[LAK on r2SCAN geometries] low-density a-InGaZnO4 (ρ = 4.75 g/cm³), O atom (bonded to 1 In and 2 Ga; 3.68 Å from the defect) at interstitial H (charge +1; as a hydroxyl; nearest metals Zn at 2.4 Å, Ga at 2.5 Å, Zn at 2.7 Å, Zn at 3.3 Å and Zn at 3.3 Å) (remark: such values missed their lab check; a learned potential made the glass; includes a lasting rearrangement of the glass): ¹⁷O C_Q = 5.69 MHz